HISS run on BaMgAu2Zn, slab cut parallel to the (100) plane, approximately 9 Å thick, with Ag on the outermost Au sites finished: average DOS within approximately ±0.2 eV of the Fermi level = 0.446 states/eV per atom
r2SCAN+SOC run on RhIn4 (P2/m) finished: average DOS within approximately ±0.4 eV of the Fermi level = 0.464 states/eV per atom
PET-OMat-S (machine-learned potential) run on (001)-oriented MnCoPt2Ni2 surface (P2/m), d_slab = 19.0 Å finished: surface energy per unit area = 1.40 J m⁻²
WC run on MgPb4Se5 (C2/m) (remark: doubtful: it includes the strain energy of another functional's geometry) finished: E_form = -0.74 eV/atom
DFT (PBEsol) run on CuInCl4 (I-4) (remark: doubtful) finished: average high-frequency dielectric constant = 3.688, long-wavelength index of refraction (isotropic average) = 1.920
r2SCAN meta-GGA run on (100)-oriented Pt3Cu4 surface (I4/mmm), d_slab = 6.8 Å finished: WF = 4.72 eV
r2SCAN+rVV10 run on pyrite LiO2 finished: average DOS within approximately ±0.4 eV of the Fermi level = 1.218 states/eV per atom
DFT (PBEsol) run on Rb2NaRhF6 (Fm-3m), (110) surface, 12.0 Å film finished: surface energy per unit area = 0.45 J m⁻²
DFT-LDA run on MgLaNi2Ga2 (P-3m1), (11-20) surface, 8.4 Å film finished: average DOS within approximately ±0.2 eV of the Fermi level = 0.776 states/eV per atom
PBEsol+DMFT run on RbCuMnTe2 (F222) finished: maximum PM-phase persistent d-shell moment = 4.764 μ_B, max. instantaneous d moment = 4.790 μ_B
DFT-LDA run on Li2TlCl3 (Immm), (010) surface, 5.1 Å film (remark: doubtful: it includes the strain energy of another functional's geometry) finished: surface energy per unit area = 0.19 J m⁻²
HSE06 hybrid DFT run on Ga8P3As4Sb (Pm), neutral P on the As site (site 3 of 4), 32 atoms per supercell finished: theoretical widest gap in the density of states around EF = 1.146 eV, theoretical gap between the highest occupied and lowest unoccupied levels = 1.146 eV
DFT-LDA run on Ta2AlC MAX phase (P63/mmc) finished: average DOS within approximately ±0.4 eV of the Fermi level = 0.314 states/eV per atom
SevenNet-l3i5 (machine-learned potential) run on (110)-oriented Mg2NF surface (I4_1/amd), d_slab = 7.4 Å finished: surface energy per unit area = 1.90 J m⁻²
SOGGA11 run on breathing pyrochlore CuGaCr4S8, neutral interstitial Cu, 28-atom supercell, referenced to the pure elements (remark: not the ground state; doubtful: it includes the strain energy of another functional's geometry) finished: E_f = 1.29 eV
optB86b-vdW run on MgZrF6 (Fm-3m), Nb substituting for Zr, 1 in 4 finished: net magnetic moment of the simulation cell (spin only) = 1 μ_B, highest spin magnetic moment among all atomic sites = 0.865 μ_B